Computed values

Sn4GeS4Se6 (#1), antimony substitutional on tin (Sb_Sn) (site 4 of 4), substitution level 1/8 / HSE06+D3(BJ) / calculated maximum bandgap in the neighbourhood of the Fermi energy: 0.550 eV / calculated energy gap between occupied and unoccupied states: 0.000 eV